According to r2SCAN+U, K3Ca2VF9 (P-3m1) has a mean Bader basin volume (K) of 20.6 Å³, a mean Bader basin volume (Ca) of 11.0 Å³, a mean Bader basin volume (V) of 10.1 Å³ and a mean Bader basin volume (F) of 16.4 Å³.

At the DFT-r2SCAN level, Mn3C2 (Pnma, orthorhombic) shows a mean Bader basin volume (Mn) of 8.7 Å³ and a mean Bader basin volume (C) of 9.8 Å³.

At the r2SCAN+U+rVV10 level, Cr2K3Br9 (P6_3/m, hexagonal) shows a mean Bader basin volume (K) of 22.8 Å³, a mean Bader basin volume (Cr) of 10.0 Å³ and a mean Bader basin volume (Br) of 36.2 Å³.

At the DFT-r2SCAN level, YSbS (I4/mmm, tetragonal) shows a mean Bader basin volume (Y) of 15.5 Å³, a mean Bader basin volume (Sb) of 28.3 Å³ and a mean Bader basin volume (S) of 28.1 Å³.

According to DFT-r2SCAN, AgPd4Y5 (P4/mmm, tetragonal) has a mean Bader basin volume (Y) of 15.8 Å³, a mean Bader basin volume (Pd) of 27.7 Å³ and a mean Bader basin volume (Ag) of 28.9 Å³.

According to DFT-r2SCAN, La6PtAg (I4/mmm) has a mean Bader basin volume (La) of 32.2 Å³, a mean Bader basin volume (Pt) of 34.2 Å³ and a mean Bader basin volume (Ag) of 29.1 Å³.

At the DFT-r2SCAN level, Mg2PuH7 (P4_12_12, tetragonal) shows a mean Bader basin volume (Pu) of 18.8 Å³, a mean Bader basin volume (Mg) of 5.4 Å³ and a mean Bader basin volume (H) of 8.3 Å³.

According to r2SCAN+rVV10, U3PaRb4S12 (Im-3m, cubic) has a mean Bader basin volume (Rb) of 27.9 Å³, a mean Bader basin volume (Pa) of 18.4 Å³, a mean Bader basin volume (U) of 18.2 Å³ and a mean Bader basin volume (S) of 31.5 Å³.

At the DFT-r2SCAN level, Ag2MnGeS4 (I-42m) shows a mean Bader basin volume (Ag) of 22.0 Å³, a mean Bader basin volume (Mn) of 14.5 Å³, a mean Bader basin volume (Ge) of 13.2 Å³ and a mean Bader basin volume (S) of 26.3 Å³.

At the DFT-r2SCAN level, Pd2IrMg6 (P-3m1, trigonal) shows a mean Bader basin volume (Mg) of 6.7 Å³, a mean Bader basin volume (Ir) of 33.5 Å³ and a mean Bader basin volume (Pd) of 40.2 Å³.

According to DFT-r2SCAN, ZnPd2La (Pnma, orthorhombic) has a mean Bader basin volume (La) of 21.4 Å³, a mean Bader basin volume (Pd) of 21.3 Å³ and a mean Bader basin volume (Zn) of 13.9 Å³.

At the r2SCAN+U level, Fe5O13P3 (P2_1/m, monoclinic) shows a mean Bader basin volume (Fe) of 10.4 Å³, a mean Bader basin volume (P) of 2.8 Å³ and a mean Bader basin volume (O) of 14.6 Å³.

According to DFT-r2SCAN, InS2H (Pmn2_1, orthorhombic) has a mean Bader basin volume (In) of 15.6 Å³, a mean Bader basin volume (H) of 4.7 Å³ and a mean Bader basin volume (S) of 26.7 Å³.

At the r2SCAN+rVV10 level, La4Pd3Sb8 (P-4m2) shows a mean Bader basin volume (La) of 22.7 Å³, a mean Bader basin volume (Pd) of 20.0 Å³ and a mean Bader basin volume (Sb) of 31.6 Å³.

At the DFT-r2SCAN level, LiInCr4S8 (F-43m) shows a mean Bader basin volume (Li) of 3.6 Å³, a mean Bader basin volume (In) of 18.9 Å³, a mean Bader basin volume (Cr) of 9.8 Å³ and a mean Bader basin volume (S) of 25.3 Å³.

At the DFT-r2SCAN level, LaMg2Al2 (I4/mmm) shows a mean Bader basin volume (La) of 26.2 Å³, a mean Bader basin volume (Mg) of 8.5 Å³ and a mean Bader basin volume (Al) of 39.0 Å³.

According to r2SCAN+rVV10, CuLa7Br12 (R-3, rhombohedral) has a mean Bader basin volume (La) of 24.4 Å³, a mean Bader basin volume (Cu) of 32.0 Å³ and a mean Bader basin volume (Br) of 39.5 Å³.

According to DFT-r2SCAN, Pd2Rh3Nb3 (Pmmm, orthorhombic) has a mean Bader basin volume (Nb) of 13.4 Å³, a mean Bader basin volume (Rh) of 16.4 Å³ and a mean Bader basin volume (Pd) of 16.4 Å³.

According to DFT-r2SCAN, Sr2PdCu (P21/m) has a mean Bader basin volume (Sr) of 22.3 Å³, a mean Bader basin volume (Pd) of 36.3 Å³ and a mean Bader basin volume (Cu) of 30.0 Å³.

At the DFT-r2SCAN level, Zn2MgN2 (P-3m1, trigonal) shows a mean Bader basin volume (Mg) of 5.0 Å³, a mean Bader basin volume (Zn) of 10.4 Å³ and a mean Bader basin volume (N) of 14.3 Å³.

According to DFT-r2SCAN, Ag5Se2F2 (C2/m, monoclinic) has a mean Bader basin volume (Ag) of 20.5 Å³, a mean Bader basin volume (Se) of 26.1 Å³ and a mean Bader basin volume (F) of 14.1 Å³.

At the DFT-r2SCAN level, Ta3Rh (P4/mmm) shows a mean Bader basin volume (Ta) of 16.2 Å³ and a mean Bader basin volume (Rh) of 19.1 Å³.

According to r2SCAN+rVV10, SnNS (P21/c) has a mean Bader basin volume (Sn) of 26.9 Å³, a mean Bader basin volume (N) of 19.4 Å³ and a mean Bader basin volume (S) of 27.1 Å³.

At the DFT-r2SCAN level, BiInBa4 (C2/c, monoclinic) shows a mean Bader basin volume (Ba) of 42.2 Å³, a mean Bader basin volume (In) of 57.2 Å³ and a mean Bader basin volume (Bi) of 68.2 Å³.